Simulation summary

K₂CoBr₅ (No. 107) by r2SCAN+U+rVV10 -> other spins edge below the valence band top 0.15 eV, other spins edge above the conduction band bottom 2.02 eV
Y₃MgPt₁₂ (No. 123) by DFT-r2SCAN -> shear modulus 74.6 GPa, Young's modulus 198 GPa, Poisson ratio 0.33, density 16.4 g/cm³, hydrostatic bulk modulus 190 GPa, universal anisotropy index 0.26
Y2PtSi3 (Fmmm) by DFT-r2SCAN -> plasma frequency 3.39 eV, rms Fermi velocity 4.51 ×10⁵ m/s, resistivity times mean free path 20.3 ×10⁻¹⁶ Ω m², lowest plasma frequency 2.76 eV, highest plasma frequency 3.74 eV, resistivity times mean free path along best axis 17.7 ×10⁻¹⁶ Ω m²
TaFeGe (No. 62) by DFT-r2SCAN -> mean Bader charge (Ta) 1.06 e, mean Bader charge (Fe) 0.05 e, mean Bader charge (Ge) -1.11 e
Ni₅Si₂P₃ (No. 61) by DFT-r2SCAN -> formation energy -0.5 eV per atom
Sr₃Zr₂O₇ (No. 139) by GW (G0W0 from r2SCAN) -> theoretical band gap 5.4 eV
ScFe₂NiC (No. 123) by DFT-r2SCAN -> resistivity times mean free path along worst axis 36.0 ×10⁻¹⁶ Ω m²
Ca₂Rh₃ZnGa₄ (No. 115) by DFT-r2SCAN -> mean Bader charge (Ca) 1.42 e, mean Bader charge (Rh) -1.10 e, mean Bader charge (Zn) -0.01 e, mean Bader charge (Ga) 0.12 e
NaAg₂HCl₄ (No. 42) by DFT-r2SCAN -> formation energy -0.9 eV per atom
MgPd₂Ga₂ (No. 15) by DFT-r2SCAN -> unscreened plasma energy of free electrons 4.72 eV, least unscreened plasma energy over polarisations 4.22 eV, lowest plasmon 14.14 eV, plasmonic quality −ε1/ε2 at 633 nm 0.59, sunlight absorbed by an opaque piece 35 %, daylight through a 10 nm film 32 %
RbNa₂B₆O₁₀Cl (No. 19) by r2SCAN shifted to the HSE06 gap -> refractive index at 589 nm (along a) 1.54, refractive index at 589 nm (along b) 1.56, refractive index at 589 nm (along c) 1.54
Ni3Pt4Zn (I4/mmm) by DFT-r2SCAN -> electrons per atom (filled shells, Ni 3d) 8.7, band centre from the Fermi level (filled shells, Ni 3d) -2.00 eV, electrons per atom (filled shells, Pt 5d) 9.1, band centre from the Fermi level (filled shells, Pt 5d) -3.57 eV, electrons per atom (filled shells, Zn 3d) 10, band centre from the Fermi level (filled shells, Zn 3d) -7.25 eV
C₁₂H₂₆S₂ (No. 2) by r2SCAN+rVV10 -> elastic constant (C11) 21.5 GPa, elastic constant (C12) 3.8 GPa, elastic constant (C13) 9.2 GPa, elastic constant (C22) 24.6 GPa, elastic constant (C23) 19.8 GPa, elastic constant (C33) 38.9 GPa
SnNbF6 (C2/m) by r2SCAN shifted to the HSE06 gap -> refractive index at 589 nm (at 16° from a) 1.64, refractive index at 589 nm (at 15° from c) 1.67, refractive index at 589 nm (along b) 1.71
PdCu₄Au (No. 11) by DFT-r2SCAN -> states at the Fermi level 0.27 per eV per atom
Li₂LaYTe₄ (No. 10) by r2SCAN+rVV10 -> electrons per atom (filled shells, La 5d) 1.9, electrons per atom (filled shells, La 4f) 0.2, band centre from the valence band top (filled shells, La 4f) -1.09 eV, electrons per atom (filled shells, Y 4d) 1.8, electrons per atom (filled shells, Te 5s) 1.7, band centre from the valence band top (filled shells, Te 5s) -10.21 eV
Pt₂SnSb₃ (No. 6) by DFT-r2SCAN -> mean Bader charge (Pt) -0.99 e, mean Bader charge (Sn) 0.70 e, mean Bader charge (Sb) 0.43 e
Pd8Bi3Te (Cm) by DFT-r2SCAN -> nearest neighbours (Pd–Te) 2.58 Å, nearest neighbours (Pd–Bi) 2.75 Å, nearest neighbours (Pd–Pd) 2.77 Å
Ag₇Au₃Sn (No. 156) by DFT-r2SCAN -> electrons per atom (filled shells, Ag 4d) 9.9, band centre from the Fermi level (filled shells, Ag 4d) -4.87 eV, electrons per atom (filled shells, Au 5d) 9.8, band centre from the Fermi level (filled shells, Au 5d) -4.35 eV, electrons per atom (filled shells, Sn 5s) 1.6, band centre from the Fermi level (filled shells, Sn 5s) -7.79 eV
Hf₂ZrFe₄As₄ (No. 6) by DFT-r2SCAN -> sizes of spin moments (with spin-orbit coupling, Fe) 2.57 μB
RhCu₂Zn₅ (No. 139) by DFT-r2SCAN (remark: metallic, and in good metals electrons carry most of the heat) -> bulk over shear modulus 2.62, longitudinal sound speed 4.91 km/s, transverse sound speed 2.47 km/s, mean sound speed 2.77 km/s, Debye temperature 351 K, minimum lattice thermal conductivity 0.99 W/(m K)
Y₂AgAl₃ (No. 69) by DFT-r2SCAN -> absorption of a small sphere in water (400 to 700 nm) 18 μm²/μm³, absorption of a small sphere in water (700 to 1350 nm) 6.6 μm²/μm³
C₁₅H₂₀Cl₂SiZr (No. 2) by r2SCAN+rVV10 -> mean Bader basin volume (Zr) 12.2 Å³, mean Bader basin volume (Si) 4.5 Å³, mean Bader basin volume (C) 11.3 Å³, mean Bader basin volume (H) 7.0 Å³, mean Bader basin volume (Cl) 33.2 Å³
Ca4Ni2RuC5 (C2/m) by DFT-r2SCAN -> resistivity times mean free path along worst axis 381 ×10⁻¹⁶ Ω m², spin polarisation of current -11 %
Na6ZnSi2 (C2/m) by DFT-r2SCAN -> nearest neighbours (Zn–Si) 2.34 Å, nearest neighbours (Na–Si) 2.99 Å, nearest neighbours (Na–Zn) 3.00 Å
YSc₃Ni₄ (No. 166) by DFT-r2SCAN -> nearest neighbours (Sc–Ni) 2.58 Å, nearest neighbours (Y–Ni) 2.86 Å
NaYbSe2 (R-3m) by DFT-r2SCAN -> nearest neighbours (Yb–Se) 2.84 Å, nearest neighbours (Na–Se) 3.02 Å
BaSiF (No. 166) by DFT-r2SCAN -> volume 23 Å³ per atom
Rh3P2 (P-4m2) by DFT-r2SCAN -> mean Bader basin volume (Rh) 14.6 Å³, mean Bader basin volume (P) 12.9 Å³
Ba₂Zn₃InAl₄ (No. 115) by DFT-r2SCAN -> states at the Fermi level 0.38 per eV per atom
Cs2(C6HO4Cl2)2(C6H2O4Cl2)·6H2O (P-1) by DFT-r2SCAN -> r2SCAN gap without the coupling 1.41 eV
SrMnAs₂ (No. 129) by DFT-r2SCAN -> wavelength (dip in reflectance) 490 nm, reflectance (dip in reflectance) 30 %